Calculated properties

Compound & Symmetry & Method & Remark & Formation energy referenced to the C2 phases of Mg$_{2}$BeHgZn$_{2}$Te$_{6}$ and Mg$_{2}$BeHgZn$_{2}$S$_{6}$ [meV per atom] \\
\hline
Mg2BeHgZn2Te3S3 & P1 & DFT-LDA & doubtful: it includes the strain energy of another functional's geometry & 36.20 \\